Relaxed structures from a DFT study of the reaction O-H* + O-Ti(NEt2)3* → (O)2Ti(NEt2)2* + HNEt2 (later ligand exchange; following O-H* + Ti(NEt2)4 → O-Ti(NEt2)3* + HNEt2; the grafted Ti is bonded to one O of the surface) on hydroxylated anatase TiO2(001), with 4.7 terminal OH per nm²

They can include metastable forms and reference structures, such as a clean host or a free molecule. Learned potentials proposed many of the starting structures, and made any amorphous part.

A slab (C12H41N3O78Ti37), relaxed in r2SCAN+rVV10 with the first 63 atoms held:
171
Lattice="11.3252 0 0 0 11.3252 0 0 0 30" pbc="T T F"
H 8.209 0.358 6
H 1.219 0.565 6.51
H 5.074 3.08 6.616
O 7.602 0.597 6.709
H 11.316 2.146 6.725
O 0.296 0.587 6.818
O 3.492 0.589 6.821
H 3.692 1.567 6.768
H 7.426 2.144 6.76
O 11.254 3.138 6.787
O 4.137 3.077 6.883
O 7.269 3.125 6.881
O 0.017 5.879 7.621
O 3.733 5.895 7.627
O 7.56 5.909 7.598
O 11.28 9.149 7.622
O 3.805 9.166 7.598
O 7.571 9.197 7.658
Ti 11.31 4.165 8.206
Ti 3.755 10.856 8.22
Ti 7.536 10.867 8.233
Ti 3.772 4.221 8.28
Ti 7.527 4.213 8.252
Ti 11.322 10.812 8.269
Ti -0.001 7.499 8.414
Ti 3.772 7.538 8.405
Ti 7.549 7.511 8.417
O 5.666 11.151 8.643
O 1.909 3.917 8.657
O 9.411 4.004 8.693
O 9.453 11.131 8.65
O 5.644 4.198 8.778
O 5.663 7.532 8.775
O 9.434 7.519 8.785
O 1.884 7.566 8.78
O 1.871 10.9 8.752
O 3.765 3.738 10.233
O 7.541 3.722 10.218
O 11.323 3.737 10.187
O 7.551 11.246 10.197
O 11.315 11.25 10.237
O 3.781 11.277 10.204
O 3.774 7.502 10.328
O 7.546 7.479 10.333
O 11.324 7.494 10.337
Ti 1.874 3.714 10.639
Ti 9.431 3.734 10.633
Ti 5.655 11.305 10.639
Ti 9.438 11.298 10.65
Ti 5.659 3.75 10.664
Ti 1.887 7.501 10.727
Ti 5.658 7.518 10.728
Ti 9.437 7.509 10.728
Ti 1.89 11.271 10.658
O 1.876 1.839 11.058
O 5.665 1.846 11.059
O 9.434 1.844 11.06
O 1.883 5.615 11.093
O 5.657 5.631 11.125
O 9.435 5.617 11.103
O 1.894 9.389 11.119
O 5.66 9.404 11.093
O 9.427 9.398 11.096
O 5.648 11.301 12.626
O 9.442 11.279 12.601
O 1.88 3.727 12.674
O 5.655 3.729 12.69
O 9.43 3.721 12.685
O 1.873 7.514 12.662
O 5.678 7.52 12.698
O 9.416 7.502 12.699
O 1.889 11.295 12.659
Ti 1.882 9.417 13.039
Ti 5.664 9.42 13.032
Ti 9.43 9.402 13.032
Ti 5.65 1.85 13.105
Ti 9.437 1.83 13.069
Ti 1.894 1.864 13.107
Ti 1.877 5.617 13.087
Ti 5.675 5.6 13.125
Ti 9.413 5.578 13.135
O 3.773 9.411 13.424
O 7.549 9.449 13.434
O 11.318 9.402 13.434
O 0.006 1.831 13.511
O 7.548 1.841 13.509
O 3.774 5.622 13.519
O 11.305 5.601 13.55
O 3.764 1.837 13.562
O 7.54 5.607 13.592
O 9.448 1.36 14.946
O 5.679 1.605 15.049
O 1.887 6.1 14.959
O 1.884 9.389 14.987
O 5.662 9.439 14.979
O 9.433 9.436 14.987
O 1.857 1.704 15.1
O 5.627 5.824 15.114
O 9.436 5.778 15.135
Ti 3.773 9.433 15.342
Ti 7.549 9.433 15.361
Ti 11.322 9.395 15.356
Ti 7.565 1.399 15.462
Ti 11.313 1.377 15.464
Ti 0.012 6.071 15.498
Ti 3.755 6.117 15.458
Ti 3.78 1.438 15.556
Ti 7.537 6.051 15.607
O 3.803 7.79 16.123
O 7.54 7.769 16.132
O 0.044 11.041 16.145
O 11.288 7.763 16.154
O 7.527 11.05 16.181
O 3.753 11.061 16.152
O 7.871 2.598 16.739
O 10.885 2.549 16.826
O 3.352 4.977 16.845
H 7.65 3.562 16.892
H 0.104 4.003 16.908
O 0.401 4.961 16.852
O 3.864 2.458 16.991
H 9.923 2.605 16.992
H 3.758 3.449 17.013
H 2.387 4.934 17.019
O 7.426 5.112 17.114
H 10.023 6.944 18.083
H 5.913 7.356 18.098
H 4.265 6.822 18.326
H 9.758 5.279 18.551
H 7.785 9.097 18.595
H 9.548 9.099 18.726
H 6.016 3.078 18.801
H 7.88 1.313 18.851
C 5.157 7.144 18.87
H 4.562 9.215 18.893
C 9.847 6.3 18.954
Ti 7.293 5.385 19.06
H 6.247 0.72 19.164
H 0.594 5.917 19.338
C 8.618 9.113 19.301
C 7.047 1.353 19.552
H 3.576 4.231 19.597
N 8.582 6.639 19.6
C 4.843 8.44 19.61
C 6.537 2.78 19.722
N 5.654 6.05 19.7
H 2.862 5.838 19.75
H 8.58 10.056 19.849
C 11.067 6.346 19.864
N 7.576 3.776 20.003
H 11.323 7.371 20.14
H 5.701 8.8 20.179
C 3.431 5.072 20.278
C 8.529 7.929 20.26
H 4.005 8.312 20.299
H 7.371 0.933 20.507
H 5.77 2.79 20.51
C 4.773 5.609 20.766
H 10.901 5.777 20.781
H 7.591 7.971 20.816
H 9.011 2.505 20.86
H 9.334 7.999 21.003
C 8.499 3.452 21.075
H 9.267 4.227 21.09
H 2.829 4.735 21.125
H 5.298 4.833 21.327
H 4.601 6.435 21.47
C 7.836 3.374 22.447
H 7.07 2.597 22.48
H 7.366 4.327 22.697
H 8.577 3.143 23.215

A slab (C12H41N3O78Ti37), relaxed in r2SCAN+rVV10 with the first 63 atoms held:
171
Lattice="11.3252 0 0 0 11.3252 0 0 0 30" pbc="T T F"
H 8.209 0.358 6
H 1.219 0.565 6.51
H 5.074 3.08 6.616
O 7.602 0.597 6.709
H 11.316 2.146 6.725
O 0.296 0.587 6.818
O 3.492 0.589 6.821
H 3.692 1.567 6.768
H 7.426 2.144 6.76
O 11.254 3.138 6.787
O 4.137 3.077 6.883
O 7.269 3.125 6.881
O 0.017 5.879 7.621
O 3.733 5.895 7.627
O 7.56 5.909 7.598
O 11.28 9.149 7.622
O 3.805 9.166 7.598
O 7.571 9.197 7.658
Ti 11.31 4.165 8.206
Ti 3.755 10.856 8.22
Ti 7.536 10.867 8.233
Ti 3.772 4.221 8.28
Ti 7.527 4.213 8.252
Ti 11.322 10.812 8.269
Ti -0.001 7.499 8.414
Ti 3.772 7.538 8.405
Ti 7.549 7.511 8.417
O 5.666 11.151 8.643
O 1.909 3.917 8.657
O 9.411 4.004 8.693
O 9.453 11.131 8.65
O 5.644 4.198 8.778
O 5.663 7.532 8.775
O 9.434 7.519 8.785
O 1.884 7.566 8.78
O 1.871 10.9 8.752
O 3.765 3.738 10.233
O 7.541 3.722 10.218
O 11.323 3.737 10.187
O 7.551 11.246 10.197
O 11.315 11.25 10.237
O 3.781 11.277 10.204
O 3.774 7.502 10.328
O 7.546 7.479 10.333
O 11.324 7.494 10.337
Ti 1.874 3.714 10.639
Ti 9.431 3.734 10.633
Ti 5.655 11.305 10.639
Ti 9.438 11.298 10.65
Ti 5.659 3.75 10.664
Ti 1.887 7.501 10.727
Ti 5.658 7.518 10.728
Ti 9.437 7.509 10.728
Ti 1.89 11.271 10.658
O 1.876 1.839 11.058
O 5.665 1.846 11.059
O 9.434 1.844 11.06
O 1.883 5.615 11.093
O 5.657 5.631 11.125
O 9.435 5.617 11.103
O 1.894 9.389 11.119
O 5.66 9.404 11.093
O 9.427 9.398 11.096
O 5.647 11.3 12.626
O 9.441 11.279 12.601
O 1.883 3.727 12.673
O 5.655 3.729 12.691
O 9.428 3.721 12.684
O 1.873 7.514 12.662
O 5.679 7.52 12.698
O 9.417 7.502 12.7
O 1.89 11.295 12.658
Ti 1.882 9.417 13.039
Ti 5.664 9.419 13.033
Ti 9.431 9.401 13.032
Ti 5.65 1.849 13.106
Ti 9.437 1.829 13.069
Ti 1.893 1.864 13.107
Ti 1.877 5.617 13.087
Ti 5.674 5.598 13.124
Ti 9.413 5.577 13.134
O 3.773 9.412 13.424
O 11.318 9.404 13.434
O 7.549 9.452 13.434
O 0.006 1.831 13.511
O 7.549 1.84 13.508
O 3.774 5.623 13.519
O 3.765 1.836 13.562
O 7.54 5.606 13.592
O 11.306 5.599 13.55
O 9.448 1.36 14.945
O 5.68 1.604 15.049
O 1.888 6.099 14.96
O 1.885 9.39 14.987
O 5.662 9.444 14.979
O 9.433 9.433 14.988
O 1.857 1.704 15.101
O 5.627 5.818 15.113
O 9.436 5.779 15.135
Ti 3.773 9.434 15.342
Ti 7.549 9.434 15.361
Ti 11.321 9.394 15.356
Ti 7.565 1.4 15.461
Ti 11.313 1.377 15.465
Ti 0.012 6.07 15.498
Ti 3.756 6.117 15.459
Ti 3.78 1.439 15.555
Ti 7.536 6.05 15.605
O 3.805 7.79 16.122
O 7.537 7.768 16.129
O 0.044 11.04 16.146
O 11.289 7.763 16.155
O 3.754 11.062 16.152
O 7.529 11.051 16.182
O 7.872 2.602 16.735
O 10.884 2.546 16.83
O 0.403 4.957 16.847
H 7.647 3.564 16.89
H 0.104 4 16.906
O 3.353 4.981 16.851
O 3.864 2.46 16.988
H 9.922 2.603 16.996
H 3.759 3.452 17.012
H 2.388 4.935 17.023
O 7.422 5.112 17.113
H 10.031 6.919 18.072
H 5.904 7.359 18.087
H 4.257 6.836 18.34
H 9.748 5.258 18.544
H 7.812 9.088 18.564
H 9.576 9.079 18.691
H 7.856 1.31 18.833
H 6 3.091 18.795
C 9.85 6.278 18.944
C 5.158 7.155 18.87
H 4.557 9.223 18.892
H 6.216 0.732 19.136
Ti 7.293 5.387 19.057
H 0.595 5.878 19.32
C 8.647 9.105 19.267
C 7.022 1.353 19.533
H 3.562 4.273 19.609
N 8.591 6.634 19.592
C 4.862 8.457 19.609
C 6.524 2.783 19.712
N 5.659 6.062 19.698
H 2.86 5.882 19.798
H 8.617 10.054 19.806
C 11.075 6.313 19.85
N 7.57 3.771 19.994
H 0.015 7.336 20.126
H 5.736 8.825 20.148
C 8.552 7.931 20.239
C 3.434 5.105 20.304
H 4.045 8.334 20.322
H 7.339 0.922 20.485
H 5.761 2.795 20.504
H 9.025 2.489 20.8
C 4.788 5.627 20.775
H 10.908 5.745 20.768
H 7.617 7.987 20.799
C 8.507 3.426 21.046
H 9.361 8.002 20.978
H 9.269 4.207 21.077
H 2.845 4.76 21.157
H 5.313 4.845 21.327
H 4.632 6.452 21.484
H 7.102 2.514 22.44
C 7.858 3.302 22.422
H 7.377 4.242 22.701
H 8.608 3.061 23.177

A slab (C12H41N3O78Ti37), relaxed in r2SCAN+rVV10 with the first 63 atoms held:
171
Lattice="11.3252 0 0 0 11.3252 0 0 0 30" pbc="T T F"
H 8.209 0.358 6
H 1.219 0.565 6.51
H 5.074 3.08 6.616
O 7.602 0.597 6.709
H 11.316 2.146 6.725
O 0.296 0.587 6.818
O 3.492 0.589 6.821
H 3.692 1.567 6.768
H 7.426 2.144 6.76
O 11.254 3.138 6.787
O 4.137 3.077 6.883
O 7.269 3.125 6.881
O 0.017 5.879 7.621
O 3.733 5.895 7.627
O 7.56 5.909 7.598
O 11.28 9.149 7.622
O 3.805 9.166 7.598
O 7.571 9.197 7.658
Ti 11.31 4.165 8.206
Ti 3.755 10.856 8.22
Ti 7.536 10.867 8.233
Ti 3.772 4.221 8.28
Ti 7.527 4.213 8.252
Ti 11.322 10.812 8.269
Ti -0.001 7.499 8.414
Ti 3.772 7.538 8.405
Ti 7.549 7.511 8.417
O 5.666 11.151 8.643
O 1.909 3.917 8.657
O 9.411 4.004 8.693
O 9.453 11.131 8.65
O 5.644 4.198 8.778
O 5.663 7.532 8.775
O 9.434 7.519 8.785
O 1.884 7.566 8.78
O 1.871 10.9 8.752
O 3.765 3.738 10.233
O 7.541 3.722 10.218
O 11.323 3.737 10.187
O 7.551 11.246 10.197
O 11.315 11.25 10.237
O 3.781 11.277 10.204
O 3.774 7.502 10.328
O 7.546 7.479 10.333
O 11.324 7.494 10.337
Ti 1.874 3.714 10.639
Ti 9.431 3.734 10.633
Ti 5.655 11.305 10.639
Ti 9.438 11.298 10.65
Ti 5.659 3.75 10.664
Ti 1.887 7.501 10.727
Ti 5.658 7.518 10.728
Ti 9.437 7.509 10.728
Ti 1.89 11.271 10.658
O 1.876 1.839 11.058
O 5.665 1.846 11.059
O 9.434 1.844 11.06
O 1.883 5.615 11.093
O 5.657 5.631 11.125
O 9.435 5.617 11.103
O 1.894 9.389 11.119
O 5.66 9.404 11.093
O 9.427 9.398 11.096
O 5.65 11.301 12.626
O 9.444 11.279 12.6
O 1.881 3.727 12.674
O 5.655 3.729 12.69
O 9.431 3.721 12.685
O 1.875 7.514 12.663
O 5.679 7.521 12.697
O 9.415 7.502 12.7
O 1.888 11.295 12.657
Ti 1.882 9.416 13.039
Ti 5.666 9.42 13.033
Ti 9.433 9.401 13.033
Ti 9.44 1.829 13.068
Ti 1.893 1.863 13.106
Ti 5.651 1.85 13.105
Ti 1.877 5.616 13.088
Ti 5.675 5.6 13.125
Ti 9.412 5.577 13.136
O 3.774 9.415 13.423
O 11.319 9.402 13.434
O 7.551 9.453 13.435
O 0.006 1.833 13.511
O 7.55 1.841 13.508
O 3.776 5.622 13.519
O 11.304 5.602 13.549
O 3.766 1.837 13.562
O 7.539 5.606 13.593
O 9.449 1.35 14.942
O 1.889 6.088 14.961
O 1.886 9.396 14.986
O 5.663 9.439 14.979
O 9.434 9.433 14.988
O 5.682 1.609 15.05
O 1.857 1.698 15.099
O 5.626 5.823 15.115
O 9.435 5.772 15.137
Ti 3.772 9.437 15.34
Ti 7.55 9.434 15.361
Ti 11.322 9.393 15.357
Ti 7.568 1.401 15.459
Ti 11.312 1.373 15.466
Ti 0.011 6.067 15.499
Ti 3.757 6.116 15.461
Ti 3.78 1.439 15.552
Ti 7.535 6.048 15.612
O 3.798 7.792 16.115
O 7.542 7.767 16.127
O 0.044 11.037 16.149
O 11.295 7.761 16.153
O 3.76 11.064 16.153
O 7.527 11.052 16.179
O 7.893 2.609 16.727
O 10.879 2.543 16.828
O 0.404 4.951 16.845
H 7.653 3.565 16.89
H 0.103 3.995 16.905
O 3.359 4.99 16.865
O 3.855 2.467 16.983
H 9.916 2.601 16.989
H 3.747 3.458 17.008
H 2.394 4.946 17.037
O 7.408 5.115 17.124
H 9.89 6.882 17.946
H 5.9 7.407 18.045
H 4.244 6.934 18.334
H 7.766 9.07 18.55
H 5.824 3.355 18.628
H 9.781 5.248 18.568
H 9.528 9.069 18.68
H 5.71 0.997 18.762
H 7.445 1.333 18.771
C 5.16 7.246 18.842
H 4.614 9.33 18.811
C 9.814 6.302 18.876
Ti 7.233 5.375 19.067
H 0.603 6.118 19.144
C 6.521 1.453 19.334
C 8.599 9.087 19.255
C 4.901 8.575 19.547
C 6.206 2.929 19.569
N 8.561 6.612 19.563
H 3.401 4.568 19.693
N 5.642 6.163 19.694
C 11.08 6.527 19.693
H 8.563 10.032 19.801
H 2.831 6.22 19.942
H 11.267 7.591 19.855
N 7.332 3.747 20.033
H 5.785 8.938 20.072
C 8.509 7.905 20.219
H 6.61 0.913 20.278
H 5.372 3 20.286
H 4.084 8.492 20.266
C 3.374 5.395 20.406
H 11.025 6.038 20.667
C 4.785 5.809 20.81
H 7.572 7.949 20.776
H 9.917 4.082 20.94
H 8.315 2.203 21.042
H 9.317 7.978 20.959
C 7.964 3.227 21.227
H 2.808 5.08 21.285
H 5.27 4.993 21.352
H 4.727 6.651 21.514
C 9.133 4.065 21.699
H 8.832 5.095 21.894
H 7.209 3.146 22.028
H 9.553 3.641 22.613

A slab (C12H41N3O78Ti37), relaxed in r2SCAN+rVV10 with the first 63 atoms held:
171
Lattice="11.3252 0 0 0 11.3252 0 0 0 30" pbc="T T F"
H 8.209 0.358 6
H 1.219 0.565 6.51
H 5.074 3.08 6.616
O 7.602 0.597 6.709
H 11.316 2.146 6.725
O 0.296 0.587 6.818
O 3.492 0.589 6.821
H 3.692 1.567 6.768
H 7.426 2.144 6.76
O 11.254 3.138 6.788
O 4.137 3.077 6.883
O 7.269 3.125 6.881
O 0.017 5.879 7.621
O 3.733 5.895 7.627
O 7.56 5.909 7.598
O 11.28 9.149 7.622
O 3.805 9.166 7.598
O 7.571 9.197 7.658
Ti 11.31 4.165 8.206
Ti 3.755 10.856 8.22
Ti 7.536 10.867 8.233
Ti 3.772 4.221 8.28
Ti 7.527 4.213 8.252
Ti 11.322 10.812 8.269
Ti -0.001 7.499 8.414
Ti 3.772 7.538 8.405
Ti 7.549 7.511 8.417
O 9.453 11.131 8.65
O 5.666 11.151 8.643
O 1.91 3.917 8.657
O 9.411 4.004 8.693
O 5.644 4.198 8.778
O 5.663 7.532 8.775
O 9.434 7.519 8.785
O 1.884 7.566 8.78
O 1.871 10.9 8.752
O 3.765 3.738 10.233
O 7.541 3.722 10.218
O 11.323 3.737 10.187
O 7.551 11.246 10.197
O 11.315 11.25 10.237
O 3.781 11.277 10.204
O 3.774 7.502 10.328
O 7.546 7.479 10.333
O 11.324 7.494 10.337
Ti 1.874 3.714 10.639
Ti 9.431 3.734 10.633
Ti 5.655 11.305 10.639
Ti 9.438 11.298 10.65
Ti 5.659 3.75 10.664
Ti 1.887 7.501 10.727
Ti 5.658 7.518 10.728
Ti 9.437 7.51 10.728
Ti 1.89 11.271 10.658
O 1.876 1.839 11.058
O 5.665 1.846 11.06
O 9.434 1.844 11.06
O 1.883 5.615 11.093
O 5.657 5.632 11.125
O 9.435 5.617 11.103
O 1.894 9.389 11.119
O 5.66 9.404 11.093
O 9.427 9.398 11.096
O 5.647 11.3 12.627
O 9.442 11.279 12.602
O 1.884 3.727 12.673
O 5.656 3.729 12.691
O 9.428 3.721 12.684
O 1.873 7.514 12.661
O 5.68 7.52 12.699
O 9.417 7.502 12.7
O 1.89 11.295 12.658
Ti 1.882 9.416 13.039
Ti 5.663 9.419 13.033
Ti 9.43 9.401 13.033
Ti 5.652 1.849 13.107
Ti 9.439 1.829 13.07
Ti 1.895 1.864 13.107
Ti 1.878 5.617 13.086
Ti 5.675 5.598 13.126
Ti 9.413 5.577 13.135
O 3.773 9.41 13.424
O 11.318 9.403 13.434
O 7.55 9.451 13.435
O 0.006 1.831 13.511
O 7.549 1.838 13.509
O 3.775 5.622 13.52
O 11.306 5.596 13.55
O 3.765 1.835 13.562
O 7.541 5.605 13.593
O 9.448 1.366 14.947
O 1.888 6.105 14.958
O 1.885 9.395 14.987
O 5.662 9.447 14.979
O 9.433 9.436 14.989
O 5.679 1.616 15.051
O 1.857 1.704 15.101
O 5.627 5.818 15.115
O 9.438 5.781 15.134
Ti 3.773 9.436 15.342
Ti 7.549 9.436 15.36
Ti 11.322 9.397 15.357
Ti 7.565 1.405 15.464
Ti 11.313 1.379 15.466
Ti 0.012 6.073 15.497
Ti 3.755 6.118 15.46
Ti 3.78 1.442 15.556
Ti 7.536 6.051 15.607
O 3.805 7.793 16.122
O 7.536 7.77 16.127
O 0.043 11.043 16.146
O 11.291 7.766 16.154
O 3.756 11.065 16.151
O 7.528 11.055 16.18
O 7.873 2.604 16.741
O 10.887 2.55 16.831
O 0.405 4.958 16.844
H 7.649 3.567 16.897
H 0.106 4.001 16.906
O 3.349 4.983 16.851
O 3.861 2.462 16.991
H 9.926 2.606 17.001
H 3.755 3.453 17.016
H 2.383 4.937 17.022
O 7.425 5.115 17.116
H 10.011 6.935 18.032
H 5.889 7.36 18.072
H 4.247 6.831 18.342
H 9.759 5.28 18.545
H 7.804 9.109 18.528
H 9.568 9.097 18.639
H 6.02 3.104 18.825
H 7.89 1.341 18.866
C 9.851 6.311 18.921
C 5.15 7.161 18.863
H 4.541 9.227 18.867
Ti 7.299 5.408 19.058
H 6.258 0.748 19.187
C 8.645 9.132 19.223
H 0.611 5.969 19.264
C 7.06 1.381 19.572
H 3.593 4.259 19.635
N 8.595 6.665 19.576
C 4.851 8.468 19.59
C 6.55 2.808 19.742
N 5.663 6.08 19.699
H 2.864 5.857 19.809
C 11.088 6.385 19.807
H 8.623 10.087 19.752
N 7.589 3.806 20.012
H 0.004 7.416 20.071
H 5.725 8.845 20.123
C 8.555 7.969 20.209
C 3.454 5.096 20.322
H 4.037 8.349 20.307
H 7.389 0.962 20.525
H 5.79 2.819 20.537
H 10.953 5.818 20.731
C 4.799 5.647 20.782
H 7.622 8.031 20.771
H 9.036 2.539 20.857
H 9.366 8.05 20.944
C 8.523 3.486 21.075
H 9.289 4.263 21.084
H 2.875 4.751 21.181
H 5.337 4.881 21.345
H 4.632 6.48 21.48
H 7.109 2.625 22.493
C 7.872 3.405 22.453
H 7.401 4.357 22.707
H 8.62 3.177 23.215

A slab (C12H41N3O78Ti37), relaxed in r2SCAN+rVV10 with the first 63 atoms held:
171
Lattice="11.3252 0 0 0 11.3252 0 0 0 30" pbc="T T F"
H 8.209 0.358 6
H 1.219 0.565 6.51
H 5.074 3.08 6.616
O 7.602 0.597 6.709
H 11.316 2.146 6.725
O 0.296 0.587 6.818
O 3.492 0.589 6.821
H 3.692 1.567 6.768
H 7.426 2.144 6.76
O 11.254 3.138 6.787
O 4.137 3.077 6.883
O 7.269 3.125 6.881
O 0.017 5.879 7.621
O 3.733 5.895 7.627
O 7.56 5.909 7.598
O 11.28 9.149 7.622
O 3.805 9.166 7.598
O 7.571 9.197 7.658
Ti 11.31 4.165 8.206
Ti 3.755 10.856 8.22
Ti 7.536 10.867 8.233
Ti 3.772 4.221 8.28
Ti 7.527 4.213 8.252
Ti 11.322 10.812 8.269
Ti -0.001 7.499 8.414
Ti 3.772 7.538 8.405
Ti 7.549 7.511 8.417
O 5.666 11.151 8.643
O 1.909 3.917 8.657
O 9.411 4.004 8.693
O 9.453 11.131 8.65
O 5.644 4.198 8.778
O 5.663 7.532 8.775
O 9.434 7.519 8.785
O 1.884 7.566 8.78
O 1.871 10.9 8.752
O 3.765 3.738 10.233
O 7.541 3.722 10.218
O 11.323 3.737 10.187
O 7.551 11.246 10.197
O 11.315 11.25 10.237
O 3.781 11.277 10.204
O 3.774 7.502 10.328
O 7.546 7.479 10.333
O 11.324 7.494 10.337
Ti 1.874 3.714 10.639
Ti 9.431 3.734 10.633
Ti 5.655 11.305 10.639
Ti 9.438 11.298 10.65
Ti 5.659 3.75 10.664
Ti 1.887 7.501 10.727
Ti 5.658 7.518 10.728
Ti 9.437 7.509 10.728
Ti 1.89 11.271 10.658
O 1.876 1.839 11.058
O 5.665 1.846 11.059
O 9.434 1.844 11.06
O 1.883 5.615 11.093
O 5.657 5.631 11.125
O 9.435 5.617 11.103
O 1.894 9.389 11.119
O 5.66 9.404 11.093
O 9.427 9.398 11.096
O 5.647 11.3 12.627
O 9.441 11.279 12.602
O 1.883 3.727 12.673
O 5.655 3.729 12.691
O 9.429 3.721 12.684
O 1.873 7.514 12.662
O 5.679 7.52 12.698
O 9.417 7.503 12.7
O 1.89 11.295 12.658
Ti 1.883 9.416 13.038
Ti 5.665 9.419 13.033
Ti 9.432 9.402 13.032
Ti 5.648 1.848 13.106
Ti 9.436 1.83 13.069
Ti 1.891 1.863 13.107
Ti 1.878 5.616 13.087
Ti 5.676 5.597 13.125
Ti 9.413 5.578 13.135
O 3.773 9.412 13.423
O 11.318 9.403 13.434
O 7.55 9.451 13.434
O 0.006 1.829 13.51
O 7.549 1.839 13.508
O 3.775 5.623 13.52
O 3.764 1.834 13.561
O 7.54 5.604 13.592
O 11.306 5.598 13.55
O 9.448 1.368 14.947
O 5.679 1.613 15.049
O 1.888 6.099 14.96
O 1.885 9.393 14.987
O 5.662 9.445 14.978
O 9.433 9.436 14.988
O 1.856 1.711 15.101
O 5.627 5.819 15.114
O 9.436 5.781 15.135
Ti 3.772 9.436 15.341
Ti 7.549 9.436 15.36
Ti 11.321 9.397 15.356
Ti 7.565 1.404 15.462
Ti 11.313 1.38 15.465
Ti 0.012 6.072 15.498
Ti 3.756 6.118 15.459
Ti 3.78 1.443 15.554
Ti 7.536 6.052 15.606
O 3.805 7.793 16.121
O 7.537 7.77 16.128
O 0.045 11.043 16.144
O 3.754 11.066 16.149
O 11.29 7.765 16.153
O 7.528 11.054 16.179
O 7.867 2.603 16.74
O 10.886 2.548 16.834
O 0.402 4.959 16.847
H 7.646 3.566 16.894
H 0.105 4.001 16.908
O 3.353 4.984 16.852
O 3.863 2.463 16.99
H 9.925 2.604 17.003
H 3.759 3.454 17.015
H 2.388 4.937 17.024
O 7.423 5.115 17.114
H 10.024 6.924 18.056
H 5.902 7.362 18.084
H 4.256 6.838 18.341
H 9.754 5.266 18.545
H 7.795 9.097 18.56
H 9.56 9.082 18.661
H 7.855 1.315 18.842
H 6 3.095 18.813
C 9.852 6.29 18.936
C 5.157 7.16 18.87
H 4.557 9.228 18.887
Ti 7.296 5.395 19.058
H 6.218 0.738 19.165
H 0.602 5.911 19.299
C 8.641 9.115 19.251
C 7.028 1.361 19.55
H 3.573 4.269 19.617
N 8.594 6.645 19.587
C 4.861 8.463 19.605
C 6.532 2.792 19.727
N 5.661 6.069 19.7
H 2.864 5.875 19.798
C 11.081 6.342 19.834
H 8.622 10.066 19.786
N 7.58 3.781 19.995
H 0.014 7.368 20.101
H 5.734 8.832 20.144
C 8.555 7.944 20.228
C 3.441 5.103 20.308
H 4.044 8.341 20.318
H 7.355 0.935 20.501
H 5.775 2.807 20.525
H 9.033 2.497 20.802
C 4.792 5.634 20.777
H 10.927 5.778 20.756
H 7.623 8.001 20.794
C 8.527 3.441 21.041
H 9.368 8.021 20.962
H 9.296 4.216 21.052
H 2.853 4.76 21.162
H 5.32 4.857 21.333
H 4.632 6.462 21.483
C 7.892 3.343 22.426
H 7.126 2.566 22.463
H 7.429 4.293 22.7
H 8.648 3.1 23.175
